Os₂LaSrN₄ (space group Amm2) by r²SCAN -> atomization energy per atom 5.55 eV/atom
PaAu2In (space group Fm-3m) by r²SCAN -> atomization energy per atom 4.38 eV/atom